Calculated properties

| crystal | symmetry | theory | powder d [pm/V] | largest d with pump and harmonic polarised alike [pm/V] | Miller ratio [pm/V] |
|---|---|---|---|---|---|
| Au2 Ba1 S4 Sn1 | C2221, orthorhombic | r²SCAN | 11.0 | 15.1 | 0.055 |
| stephanite (Ag5SbS4) | - | r²SCAN | 21.7 | 33.4 | 0.047 |
| B1 S3 Tb1 | Pna21, orthorhombic | r²SCAN | 12.0 | 17.8 | 0.083 |
| Se4 Te1 | Cc, monoclinic | r²SCAN | 344 | 765 | 0.359 |
| N4 Sr1 W1 Zn2 | I-42m, tetragonal | r²SCAN | 19.3 | 26.4 | 0.115 |
| Ca1 O6 Pd1 Se1 | P312, trigonal | r²SCAN | 12.7 | 18.4 | 0.209 |
| Ca1 La1 O6 Sb1 Sr1 | Pc, monoclinic | r²SCAN | 1.87 | 2.61 | 0.084 |
| O1 Zn1 | P3m1, trigonal | r²SCAN | 14.0 | 24.0 | 0.339 |
| Ir1 O4 Ta1 | I41md, tetragonal | r²SCAN | 35.8 | 42.5 | 0.114 |
| Ca1 La2 Se4 | I-42d, tetragonal | r²SCAN | 6.23 | 8.52 | 0.021 |
| As1 Co1 S1 | Pca21, orthorhombic | r²SCAN | 29.5 | 55.9 | 0.005 |
| Mo2 S4 Se2 W1 | P3m1, trigonal | r²SCAN | 5.51 | 8.07 | 0.005 |